α-quartz SiO2 (P3221), F on O's site next to Mg on Si's site, charge -1, C1 symmetry / r2SCAN / fluorine–silicon bond distance in the defect center: 1.610 Å / total magnetic moment (spin contribution): 0 μ_B
4H-SiC, point defect F_C, 4H polytype, charge state +3, point group Cs / r2SCAN / shortest F–Si bond length at the defect: 1.886 Å / total magnetic moment (spin contribution): 0 μ_B
Si, (N_Si–F_i) defect complex, 0 charge state, slightly distorted from Cs to C1 symmetry / HSE06 at r2SCAN's lattice / length of the F–Si bond at the defect center in a supercell of 64 lattice sites with single-k-point sampling: 1.616 Å / average distance between the defect N and its 3 neighbouring Si atoms in a supercell of 64 lattice sites sampled at a single k-point: 1.828 Å